Calculations on a two-dimensional crystal of 2H-PbI₂ (thickness of 2 layers) with CHGNet 0.3.0+D3(BJ) (machine-learned potential) yield a cleaving energy of 0.19 J m⁻².

Calculations on a sheet of As (Cmce) (5 layers) with PBE+D3(BJ) yield a cleaving energy of 0.68 J m⁻².

With SevenNet-0+D3(BJ) (machine-learned potential), we obtain for a two-dimensional crystal of rhombohedral Sb2 Se1 Te2 (No. 166) (thickness of 2 layers) a cleaving energy of 0.52 J m⁻².

Calculations on a sheet of B2S2Te (P-3m1) (2 layers) with PBE+D3(BJ) yield a cleaving energy of 0.46 J m⁻².

Calculations on a two-dimensional crystal of rhombohedral Nb1 S1 Se1 (No. 160) (thickness of 2 layers) with PBE+D3(BJ) yield a cleaving energy of 0.61 J m⁻².

With CHGNet 0.3.0+D3(BJ) (machine-learned potential), we obtain for a sheet of W2S3Te (Pmc21) (1 layer) a cleaving energy of 0.53 J m⁻².

With rev-vdW-DF2, we obtain for a two-dimensional crystal of hexagonal S1 Se1 Sn1 (No. 186) (thickness of 4 layers) a cleaving energy of 0.31 J m⁻².

Calculations on a two-dimensional crystal of monoclinic Mo1 Nb1 S4 (No. 8) (1L) with rVV10 yield a cleaving energy of 0.50 J m⁻².

Calculations on a two-dimensional crystal of monoclinic Bi1 Sb3 Se1 Te5 (No. 8) (thickness of 2 layers) with PBE+D3(BJ) yield a cleaving energy of 0.45 J m⁻².

With PBE+D3(BJ), we obtain for a two-dimensional crystal of triclinic S1 Sb8 Se5 Te6 (No. 1) (1L) (remark: doubtful) a cleaving energy of 0.40 J m⁻².

With PBE+D3(BJ), we obtain for a two-dimensional crystal of orthorhombic ordered W₀.₅Mo₀.₅Te₂ (No. 31) (thickness of 4 layers) a cleaving energy of 0.59 J m⁻².

With PET-OMat-S+D3(BJ) (machine-learned potential), we obtain for a sheet of InS (P63/mmc) (2 layers) a cleaving energy of 0.32 J m⁻².